DFT results

Calculations on C22H30CuN4O14S2 (space group P-1) with r2SCAN+rVV10 yield a m*_DOS (electrons) of 14 m_e, a conduction-band effective DOS at 300 K of 1.3e+21 per cm³, an energy offset of the next same-spin conduction band of 0.92 eV, an energy separation to the opposite-spin conduction band minimum of 0.90 eV, a density of states effective mass of holes of 13 m_e and a VB effective density of states at 300 K of 1.1e+21 per cm³. With r²SCAN, we obtain for Ru6SnTa5 (space group P2/m) a number of 5d electrons per tantalum atom in filled states of 3.8, a band center ε_5d − E_F of occupied Ta states of -3.23 eV, a number of 4d electrons per ruthenium atom in filled states of 7.4, a band center ε_4d − E_F of occupied Ru states of -3.11 eV, a number of 5s electrons per tin atom in filled states of 1.2 and a band center ε_5s − E_F of occupied Sn states of -9.20 eV. Calculations on ZnGa3ON3 (space group P1) with r²SCAN yield a second-order elastic constant C45 of -0.3 GPa, a second-order elastic constant C46 of -0.1 GPa and a second-order elastic constant C56 of -0.6 GPa. Calculations on CoDyH6 (space group R-3m) with r²SCAN yield a m*_DOS (electrons) of 2.3 m_e, a conduction-band effective DOS at 300 K of 8.7e+19 per cm³, an energy separation to the next conduction band of 2.74 eV, an effective mass (holes) of 0.50 m_e, a density of states effective mass of holes of 0.88 m_e and a VB effective density of states at 300 K of 2.1e+19 per cm³. Calculations on F2ILuO3 (space group C2) with HSE06 yield a theoretical E_g^dir of 5.42 eV, a theoretical band gap in the presence of spin-orbit coupling of 5.26 eV and a theoretical SOC-corrected minimum direct gap of 5.33 eV. Calculations on BrCl3F4 (space group P-1) with r2SCAN+rVV10 yield a formation energy from the elements of -0.6 eV per atom. Calculations on Bi2MgTe4 (space group R-3m) with r2SCAN+rVV10 yield a size of the Mg NMR quadrupolar coupling C_Q of 0.486 MHz and a max. NQR freq. (Mg) of 0.146 MHz. Calculations on O10Os2Sr3 (space group C2/m) with r²SCAN yield a m*_DOS (electrons) of 5.0 m_e, a conduction-band effective DOS at 300 K of 2.8e+20 per cm³, an energy separation to the next conduction band of 0.53 eV, an effective mass (holes) of 2.5 m_e, a density of states effective mass of holes of 9.3 m_e and a VB effective density of states at 300 K of 7.1e+20 per cm³.